First-principles data

At the r2SCAN level, the (111) surface of CdO (Pm-3n) (5.4 Å film) shows an E<sub>vac</sub> − E<sub>CBM</sub> of 4.45 eV.
At the r2SCAN+SOC level, Al substituting for Sc in ScBiRu2O6 (R3) (1 in 4) (remark: doubtful: the average over energy may be far from the value at the Fermi level itself, and can even change the other way) shows an electronic density of states near the Fermi level (within about 0.4 eV) of 0.613 states/eV per atom.
According to r2SCAN, Mg<sub>4</sub>PtSi<sub>2</sub> (R-3m, No. 166) has a formation enthalpy of -0.36 eV/atom.
At the LDA level, the (110) surface of Ta5W (P4/mmm) (9.2 Å film) (remark: doubtful) shows an electronic density of states near the Fermi level (within about 0.2 eV) of 1.028 states/eV per atom.
At the MS0 level, Hf2Ta2SSe7 (P3m1) shows an electronic density of states near the Fermi level (within about 0.4 eV) of 0.342 states/eV per atom.
According to vdW-DF3-opt1, Sc<sub>2</sub>ZrNiCu<sub>2</sub>Al<sub>2</sub>Ga (Amm2, No. 38) has a V/N of 15.8 Å³/atom.
At the vdW-DF3-opt1 level, the (110) surface plane of half-Heusler TiIrAs (F-43m, No. 216) (4.2 Å film) (remark: doubtful: it includes the strain energy of another functional's geometry) shows an E<sub>surf</sub> of 1.93 J/m^2.
According to PBEsol, the (100) surface of Ag3CuIn (Pnma) (13.9 Å film) has a calculated bandgap of 0.00 eV.
At the SCAN+rVV10 level, aluminum-site germanium (Ge<sub>Al</sub>) in YScPt<sub>4</sub>Al<sub>2</sub> (P-6m2, No. 187) (1 in 8) shows an electronic density of states near the Fermi level (within about 0.4 eV) of 0.463 states/eV per atom.
At the PBEsol level, La2Sc2BiSb (I4mm) shows an electronic density of states near the Fermi level (within about 0.4 eV) of 1.393 states/eV per atom, a G<sub>H</sub> of 30.38 GPa, a VRH Young's modulus of 78.87 GPa, a stiffness matrix element C11 of 96.04 GPa, a stiffness matrix element C12 of 52.22 GPa and a stiffness matrix element C13 of 42.58 GPa.
According to r2SCAN+SOC, the (100) surface plane of YIrZn (Cmcm, No. 63) (8.3 Å film) has an E<sub>vac</sub> − E<sub>F</sub> of 3.39 eV.
At the r2SCAN+rVV10 level, chlorine-site sulfur (S<sub>Cl</sub>) in La<sub>3</sub>Ga<sub>4</sub>Cl (I4/mcm, No. 140) (1 in 4) shows a substitution energy E<sub>sub</sub> of -0.69 eV.
According to optB86b-vdW, TiTaNi<sub>2</sub>Si<sub>4</sub> (Pmm2, No. 25) has a formation enthalpy of -0.39 eV/atom.
At the PBEsol level, a neutral carbon vacancy (V<sub>C</sub>) (site 3 of 3) in Hf<sub>5</sub>TiC<sub>6</sub> (P-3m1, No. 164) (36-atom cell, from the pure elements) shows a formation energy of 1.08 eV.
According to HSE06, LiBaBi (P4/nmm, No. 129) has a calculated bandgap of 0.63 eV.
According to r2SCAN, HfNbAu (P4/nmm, No. 129) has an electronic density of states near the Fermi level (within about 0.4 eV) of 0.738 states/eV per atom.
At the r2SCAN+SOC level, the (0001) surface plane of Mg<sub>3</sub>Y<sub>2</sub>Au<sub>4</sub> (P-3m1, No. 164) (9.5 Å film) (remark: doubtful: it includes the strain energy of another functional's geometry) shows an E<sub>surf</sub> of 0.75 J/m^2.
At the PBEsol level, Ti<sub>6</sub>PtSn (Pm-3, No. 200) shows an electronic density of states near the Fermi level (within about 0.4 eV) of 1.169 states/eV per atom.
According to PET-OMat-S (machine-learned potential), NiAu2Sn4 (C2/m) has a bulk modulus B<sub>0</sub> of 73 GPa.
According to rVV10, Ge substituting for C (site 3 of 8) in Ti3Si5C8 (Pm) (1 in 16) has a calculated largest eigenvalue gap in the neighborhood of the Fermi level of 0.298 eV and a calculated occupied-unoccupied gap of 0.298 eV.
At the OFR2 level, Sc<sub>2</sub>CuAg<sub>3</sub>Al<sub>6</sub> (P-6m2, No. 187) shows an electronic density of states near the Fermi level (within about 0.4 eV) of 0.312 states/eV per atom.
At the r2SCAN+D3(BJ)-ATM level, fluorine-site oxygen (O<sub>F</sub>) (site 2 of 5) in BaAgF<sub>5</sub> (P-1, No. 2) (1 in 20) shows a calculated occupied-unoccupied gap of 1.240 eV.
At the PBEsol level, a neutral Pt vacancy (site 1 of 2) in Fe4Pt3Ni9 (Cmmm) (32-atom cell, from the pure elements) shows a formation energy of 2.26 eV.
According to BEEF-vdW, TaSi3Ge4 (P-43m) has a formation enthalpy of 0.43 eV/atom.